- Sc2MgPd5 (Pbam, orthorhombic): r²SCAN lightness (L*) 81, CIELAB a* -1, colour coordinate b* 1, chroma C* 2
- VRh6Zn5 (Cmmm): r²SCAN lightness (L*) 82, CIELAB a* -1, colour coordinate b* 0.00, chroma C* 1
- Ta2RuPt (C2/m, monoclinic): r²SCAN lightness (L*) 80, CIELAB a* -1, colour coordinate b* 4, chroma C* 4
- Hf4GaSi3 (Pmm2, orthorhombic): r²SCAN lightness (L*) 75, CIELAB a* 1, colour coordinate b* 3, chroma C* 3
- Ba2Zn4SnSi3 (P-4m2, tetragonal): r²SCAN lightness (L*) 76, CIELAB a* 0.00, colour coordinate b* -5, chroma C* 5
- Sc2InSb (I-4m2, tetragonal): r²SCAN lightness (L*) 76, CIELAB a* 1, colour coordinate b* -2, chroma C* 2
- Sc2AuZn (Fm-3m, cubic): r²SCAN lightness (L*) 67, CIELAB a* 4, colour coordinate b* -2, chroma C* 4
- Mg2PdZn2 (C2/c, monoclinic): r²SCAN lightness (L*) 86, CIELAB a* 4, colour coordinate b* 2, chroma C* 4
- Cu2Au7Al2 (C2/m, monoclinic): r²SCAN lightness (L*) 84, CIELAB a* 6, colour coordinate b* 11, chroma C* 13
- SrPt2ZnSi2 (P-3m1, trigonal): r²SCAN lightness (L*) 80, CIELAB a* 0.00, colour coordinate b* 11, chroma C* 11
- PdPtB (P2/m, monoclinic): r²SCAN lightness (L*) 74, CIELAB a* 0.00, colour coordinate b* 3, chroma C* 3
- La3Tl5 (Cmcm, orthorhombic): r²SCAN lightness (L*) 79, CIELAB a* 0.00, colour coordinate b* 4, chroma C* 4